MnPt5 (Cmmm) by PBEsol → longitudinal wave velocity of the polycrystalline aggregate 4.425 km/s, vt (polycrystal) 2.180 km/s, Debye temperature ΘD from the average sound velocity 297.4 K
NbMoNi4Si6 (Pm) by PBEsol (remark: doubtful: it relaxed to a cell whose proportions differ from the given one's by over 8%) → longitudinal wave velocity of the polycrystalline aggregate 6.934 km/s, vt (polycrystal) 3.684 km/s, Debye temperature ΘD from the average sound velocity 511.9 K
RuCuAl6 (Fm-3m) by PET-OMAD-S (machine-learned potential) → longitudinal wave velocity of the polycrystalline aggregate 6.240 km/s, vt (polycrystal) 2.990 km/s, Debye temperature ΘD from the average sound velocity 413.0 K
Nb6NiGa (Pm-3) by PET-OMat-S (machine-learned potential) → longitudinal wave velocity of the polycrystalline aggregate 5.420 km/s, vt (polycrystal) 2.734 km/s, Debye temperature ΘD from the average sound velocity 354.5 K
CuInAl4O8 (F-43m) by PBEsol → longitudinal wave velocity of the polycrystalline aggregate 7.306 km/s, vt (polycrystal) 3.364 km/s, Debye temperature ΘD from the average sound velocity 524.7 K
Ca6AlGa3As8 (P1) by PBEsol → longitudinal wave velocity of the polycrystalline aggregate 4.679 km/s, vt (polycrystal) 2.673 km/s, Debye temperature ΘD from the average sound velocity 308.1 K
NaLaAuP (F-43m) by PET-OMat-S (machine-learned potential) → longitudinal wave velocity of the polycrystalline aggregate 3.542 km/s, vt (polycrystal) 1.796 km/s, Debye temperature ΘD from the average sound velocity 209.5 K
Sc4Au4CuAg3 (I4mm) by PBEsol → longitudinal wave velocity of the polycrystalline aggregate 4.146 km/s, vt (polycrystal) 2.066 km/s, Debye temperature ΘD from the average sound velocity 265.8 K
Rh4As4SeS3 (R3) by PBEsol → longitudinal wave velocity of the polycrystalline aggregate 6.216 km/s, vt (polycrystal) 3.586 km/s, Debye temperature ΘD from the average sound velocity 467.8 K
TaNb6Ag (Pm-3) by PBEsol → longitudinal wave velocity of the polycrystalline aggregate 5.116 km/s, vt (polycrystal) 2.391 km/s, Debye temperature ΘD from the average sound velocity 307.8 K
CuAl2Ga3O8 (R3m) by PBEsol → longitudinal wave velocity of the polycrystalline aggregate 7.240 km/s, vt (polycrystal) 3.680 km/s, Debye temperature ΘD from the average sound velocity 571.8 K
Na2LiLu3S6 (C2/m) by PBEsol → longitudinal wave velocity of the polycrystalline aggregate 4.326 km/s, vt (polycrystal) 2.572 km/s, Debye temperature ΘD from the average sound velocity 310.3 K
Rb3OI (Pm-3m) by PET-MAD-S 1.6 (machine-learned potential) → longitudinal wave velocity of the polycrystalline aggregate 3.003 km/s, vt (polycrystal) 1.784 km/s, Debye temperature ΘD from the average sound velocity 180.5 K
Ca6ZrSe8 (Fm-3m) by PET-OMat-S (machine-learned potential) → longitudinal wave velocity of the polycrystalline aggregate 4.505 km/s, vt (polycrystal) 2.687 km/s, Debye temperature ΘD from the average sound velocity 292.8 K
ErCu4Zn (F-43m) by PET-OMat-S (machine-learned potential) → longitudinal wave velocity of the polycrystalline aggregate 4.197 km/s, vt (polycrystal) 2.222 km/s, Debye temperature ΘD from the average sound velocity 302.3 K
MgScPt (Cmcm) by PBEsol → longitudinal wave velocity of the polycrystalline aggregate 4.504 km/s, vt (polycrystal) 2.300 km/s, Debye temperature ΘD from the average sound velocity 291.3 K